With r2SCAN ΔSCF on r2SCAN+rVV10 geometries, we obtain for a Mo atom (bonded to 2 O and 2 Cl, and to 2 Pt of the surface) of intact adsorbed MoO2Cl2 on bare Pt(111) (coverage 0.94 per nm²) (remark: not checked against measurements; partly dissociated, with a bond stretched by over 18%; less sure for a transition metal in a compound) a Mo 3d5/2 CLS (reference: Mo bonded to 2 O and 2 Cl in MoO2Cl2 gas, adsorbate-free surface WF added) of -4.00 eV, a Mo 3d5/2 initial-state CLS (vs. Mo bonded to 2 O and 2 Cl in gas-phase MoO2Cl2, adsorbate-free surface work function added) of -0.35 eV and a final-state (screening) part of the Mo 3d5/2 shift (relative to Mo bonded to 2 O and 2 Cl in gaseous MoO2Cl2, after adding the adsorbate-free surface's work function) of -3.65 eV.

With r2SCAN+rVV10, we obtain for a surface Al atom (bonded to 8 Al, and to Ru of the adsorbate; 0.1 Å below the adsorbate-free surface's top heavy atom; one of 2 alike) beside the adsorbed product of the step RuCp2 → Ru(C5H5)* + C5H5* on bare Al(111) surface (areal coverage of 0.91 per square nanometer) (remark: the product may have lower forms) a shortest Al–Al bond of 2.60 Å, a longest Al–Al bond length of 2.95 Å and a substrate–adsorbate bond distance d(Al–Ru) of 2.36 Å.

With HSE06-D3(BJ)//r2SCAN+rVV10, we obtain for the etch step *Zn + *OH + HF(g) + H2O(g) → *Zn-F + H2O(g) + H2O(g) (HF turning OH into H2O, with H2O as the proton's relay) on hydroxylated (0001) surface of wurtzite ZnO, with bridging OH at 5.6 nm⁻² (1.08 nm² surface cell) (remark: other bonds change too; the polar slab has an unscreened field; the saddle covers only a later part of the step) a computed thin-slab band gap including surface states at the transition state of 2.90 eV.

Calculations on the S–Cu complex (S_O–Cu_i) in m-HfO2 (charge -1, on the O site with 3 Hf at 2.04 to 2.14 Å, atom: Hf with 6 O at 2.13 to 2.36 Å, 1 S at 2.38 Å and 1 Cu at 2.65 Å, 2.2 Å from the defect) with HSE06 ΔSCF on r2SCAN geometries (remark: such values missed their lab check, which had only other elements; the frozen core may make Hf's shifts 10 to 20% too large) yield a Hf 4f binding energy shift with respect to the pristine bulk of -1.54 eV.

With rev-vdW-DF2, we obtain for H* on Rh(211) with 7.5 pre-adsorbed CH3* per nm² (surface cell area 1.07 nm²) (remark: this method missed its lab check on clean surfaces) an energy of formation from H2(g) of -0.36 eV and an adsorption energy relative to that on the clean surface (positive = destabilized) of 0.20 eV.

Calculations on B-site K in Al7BN8 [Cm, #8] (ordered alloy) with HSE06 (remark: the host's gap may be too narrow) yield an E(+/3+) - E_VBM of 0.44 eV, an E_CBM - E(+/3+) of 4.61 eV, an E(0/+) - E_VBM of 0.75 eV, an E_CBM - E(0/+) of 4.29 eV, an E(−/0) - E_VBM of 1.12 eV and an E_CBM - E(−/0) of 3.93 eV.

With GGA-PBEsol, we obtain for Mo→Ir substitution (Mo in place of Ir) at the Σ3 (112)[1-10] symmetric tilt GB in CsCl-structure IrAl (solute coverage of one atom per 0.88 nm²) (remark: not checked against measurements) a Rice-Wang change in work of separation per solute atom, solute left in its as-cleaved position (negative if embrittling) of 1.13 eV.

With r2SCAN+rVV10, we obtain for a freestanding (111)-oriented Hf0.5Zr0.5O2 thin film 3 cation layers thick, cut from the ferroelectric orthorhombic Pca2_1 phase (c-axis polarization, plane-by-plane Hf/Zr alternation, top and bottom each with 4 × (2 F in place of one O) per 45 Å² cell) (remark: the same calculation in HSE06 missed its lab check; it may have no barrier to the lower form; only metastable; the k-mesh can miss a band edge) an ionisation potential from the bulk valence band maximum at the negatively polarised face of 9.95 eV.

With B2GP-PLYP-D3(BJ)//ωB97X-D3(BJ), we obtain for the gas-phase ion-pair formation e⁻ + Co(acac)(C2H4) → Co(acac)⁻ + C2H4⁺ + e⁻ (acac: acetylacetonato) (remark: not checked against measurements; spin-contaminated) a 0 K thermochemical limit for the reaction of 11.44 eV.

With LDA, we obtain for wurtzite-structure ZnO with 8.33% of its cation sites occupied by Cd ((0001) film with ε_xx = ε_yy = -1% in the film plane, one Zn44Cd4O48 SQS supercell, all dipoles reversed together via the layered hexagonal structure) (remark: the same calculation in r2SCAN+rVV10 missed its lab check; real films switch at far lower fields) an intrinsic coercive field for forward switching, from the steepest slope of the energy path of 43.6 MV/cm and a backward intrinsic coercive field (maximum-slope estimate from the switching path) of 42.9 MV/cm.

With PBEsol on HSE06 geometries, we obtain for Co on Ti's site in anatase TiO2 [I41/amd] (charge +2, spin 3/2, about C1 symmetry, nucleus: O with 3 Ti at 1.91 to 2.00 Å, 4.21 Å from the atom with the most spin, mean of 2 alike) (remark: a lower, rearranged state exists; another electronic state than HSE06's; the sign means little, as η is near 1) a ¹⁷O quadrupolar coupling constant C_Q of -0.90 MHz.

With ωB97M-V//r2SCAN+rVV10, we obtain for the reaction Ga(CH3COO)* + Cl* + CH3COOH(g) → Ga(CH3COO)2* + HCl(g) at a top Ga atom (originally bonded to 3 N and 2 Cl) on GaN(0001), with three Cl for every four top Ga atoms (1.05 nm² cell) (remark: not checked against measurements; a state may be metastable; the polar slab has an unscreened field) an energy of reaction for ligand uptake of 3.21 eV.